DFT results

| formula | space group | system | functional | remark | result |
|---|---|---|---|---|---|
| 4H-CSi | P63mc, hexagonal | S–S defect pair (S_C–S_C), 4H polytype, charge +1, spin 1/2, on the hexagonal site of C and the quasi-cubic site of C, about Cs symmetry, nucleus: C with 4 Si at 1.88 to 1.89 Å, 3.56 Å from the atom with the most spin, mean of 2 alike | PBEsol on HSE06 geometries | - | isotropic ¹³C hyperfine coupling constant 31.3 MHz; dipolar part of the ¹³C hyperfine interaction, (A∥ − A_iso)/2 0.19 MHz; local spin population from Voronoi analysis 0.006 electrons |
| (101) surface of α-cristobalite SiO2 with 4.9 Q³ silanols/nm² | - | band of the symmetric C-H stretch of CH3 bonded to N (2 modes per cell) at the reacting site after the step O-HfCl3* + Me2NNH2 → O-HfCl2(NHNMe2)* + HCl (earlier: HfCl4 binds at O-H and loses Cl as HCl), supercell cross-section 1.6 nm² | DFT (PBEsol) | not checked against measurements; the product may have lower forms; rough, from few k-points | integrated IR absorption intensity per cell, summed over both in-plane polarisations 64 km/mol |
| rutile O2Sn | - | Sn-site Cr, total magnetic moment 2 μB for q = +2 and 1 μB for q = +1 | DD-r2SCAN + one-dimensional multiphonon theory with HSE06 coupling | the spin is unsure; such values missed their lab check badly, and real capture can be far faster | direct nonradiative multiphonon hole capture cross section at T = 300 K, initial charge state +1 1.4e-17 cm² |
| amorphous GeS2 | - | reaction S-S + HCl → S-Cl + H-S of one molecule with one S-S bond, at one 2.06 Å bond picked for a low transition state, with the attacked S bonded to 1 S and 1 Ge, and the leaving S to 2 S at an angle of 107° to the bond, in the product | r2SCAN+rVV10 | a learned potential made the glass | Bader charge on S at the site of attack -0.09 e; AIM charge on the departing sulfur atom 0.04 e; Bader charge on the Cl atom of the molecule -0.30 e; transferred-H Bader charge 0.01 e |